Computed values

When AlGaS2Se in Cm is calculated with HSE06 hybrid DFT, the unit-cell edge length a is 12.69 Å, the b is 3.698 Å, the c lattice constant is 5.431 Å, the theoretical density is 3.452 g/cm^3, the mean nearest-neighbor separation is 2.305 Å and the mean Se–neighbor distance (2 nearest neighbors) is 2.316 Å. When a (010) film of Mg2BN2Br (about 10 Å thick, with Ga for the outermost B) is calculated with DFT (PBEsol), the electron affinity is 3.12 eV. When NiNb₈ in I4/mmm, No. 139 is calculated with BEEF-vdW, the density of states N(E) averaged over approximately EF ± 0.2 eV is 1.022 states/eV per atom. We ran DFT (PBEsol) on a (100)-oriented Fe₂YBSi surface in I4mm, No. 107 (7.4 Å film) and found that its surface energy γ is 2.41 J/m^2. When In₂PSb in I-42d, No. 122 is calculated with HSE06 hybrid DFT, the computed band gap is 0.70 eV. We ran HSEsol on a (100)-oriented Al₂Zn₂Mg surface in I4/mmm, No. 139 (7.7 Å film) (remark: doubtful) and found that its density of states N(E) averaged over approximately EF ± 0.2 eV is 0.321 states/eV per atom. We ran DFT (PBEsol) on Al₄GaInAs₆ in Cm, No. 8 and found that its V/N is 23.7 Å3/atom. When a (110)-oriented SnPdBa surface in P2₁3, No. 198 (10.0 Å film) is calculated with HSE06 hybrid DFT, the density of states N(E) averaged over approximately EF ± 0.2 eV is 0.338 states/eV per atom. We ran rVV10 on the (110) surface of FeW3 in Fm-3m (6.5 Å film) (remark: doubtful: it includes the strain energy of another functional's geometry) and found that its surface energy γ is 3.09 J/m^2. When a neutral Ta-on-W antisite in TaWRu6 in P4/mmm (32-atom cell) is calculated with r2SCAN meta-GGA, the mean outward relaxation of the nearest neighbours around the defect is 0.029 Å and the largest atomic shift in the host crystal is 0.030 Å. When a neutral N interstitial in La2Ag2SiSn in P3m1 (24-atom cell) is calculated with r2SCAN meta-GGA, the density of states N(E) averaged over approximately EF ± 0.4 eV is 0.294 states/eV per atom. When PbAt₂ in P6₃mc, No. 186 is calculated with rVV10, the V/N is 45.2 Å3/atom. We ran DFT-LDA on a (110)-oriented AlAu₄Y₅ surface in P4/mmm, No. 123 (10.1 Å film) and found that its surface energy γ is 1.40 J/m^2. When a neutral Ga-on-Se antisite defect (Ga(Se)) (site 2 of 2) in GaY₄TeSe₂ in P2/m, No. 10 (32-atom cell, from the pure elements) is calculated with SevenNet-l3i5 (machine-learned potential), the E_form is 2.60 eV. When a neutral As vacancy (next to 2 Ga and 2 In) in In2GaAl2As5 in I-4m2 (50-atom cell) is calculated with r2SCAN meta-GGA, the computed maximum gap around the Fermi energy is 0.812 eV and the computed E_gap (HOMO-LUMO) is 0.000 eV. We ran HSE03 on a 2D sheet of americium oxybromide and found that its largest local magnetic moment (spin contribution) is 5.358 μ_B. When a (001)-oriented Nb₁₀Ta surface in C2/m, No. 12 (14.1 Å film) is calculated with HSE06 hybrid DFT, the work function is 3.60 eV. When a (010)-oriented Cd₃MgSSe₃ surface in Cm, No. 8 (10.6 Å film) is calculated with r2SCAN+D3(BJ) (remark: doubtful: it includes the strain energy of another functional's geometry), the surface energy γ is 0.49 J/m^2. When a (11-20)-oriented Al₂Pd₄YCa surface in P-6m2, No. 187 (6.5 Å film) is calculated with HSE12s, the density of states N(E) averaged over approximately EF ± 0.2 eV is 0.457 states/eV per atom. When a substitutional Sb impurity at the Cd site (Sb(Cd)) (next to 3 S and 1 Se) in Cd₃Mg₃S₂Se₄ in P3m1, No. 156 (1 in 12) is calculated with r2SCAN+rVV10, the ΔE_sub is 2.84 eV. We ran DFT (PBEsol) on a (100)-oriented Sn₂NiMg surface in Cmmm, No. 65 (4.6 Å film) and found that its density of states N(E) averaged over approximately EF ± 0.2 eV is 0.599 states/eV per atom. When a (100) thin film of Ga₂V₃ (about 10 Å thick) is calculated with DFT (PBEsol), the unit-cell edge length a is 3.238 Å, the b is 6.518 Å, the mean nearest-neighbor separation is 2.485 Å and the thickness between the outermost atoms is 9.006 Å. When a (110)-oriented InMgSrBa surface in F-43m, No. 216 (8.8 Å film) is calculated with DFT (PBEsol), the surface energy γ is 0.55 J/m^2. We ran AM05 on L10 IrV in P4/mmm, No. 123 and found that its density of states N(E) averaged over approximately EF ± 0.4 eV is 1.084 states/eV per atom.